DFT (r2SCAN) gives Hf3Pd3Al2 (space group P63/mcm) a field gradient Vzz (Hf) of -7.92 ×10²¹ V/m², a field gradient's asymmetry (Hf) of 0.48, a quadrupole coupling size (Hf) of 646 MHz, a highest NQR line (Hf) of 135 MHz, a field gradient Vzz (Pd) of 1.36 ×10²¹ V/m² and a field gradient's asymmetry (Pd) of 0.61.
r2SCAN+rVV10 predicts that Bi8AuPd3 (space group R-3) has a states at the Fermi level per eV per atom of its element (Pd 4d) of 0.18, a states at the Fermi level per eV per atom of its element (Au 5d) of 0.094, a states at the Fermi level per eV per atom of its element (Bi 6s) of 0.039 and a states at the Fermi level per eV per atom of its element (Bi 6p) of 0.44.
DFT (r2SCAN) predicts that GdTc2P2 (space group I4/mmm) has a mean Bader charge (Gd) of 1.58 e, a mean Bader charge (Tc) of -0.05 e and a mean Bader charge (P) of -0.74 e.
DFT (r2SCAN) predicts that AgRhSc2 (space group P4/mmm) has a field gradient Vzz (Ag) of -0.83 ×10²¹ V/m² and a field gradient's asymmetry (Ag) of 0.00.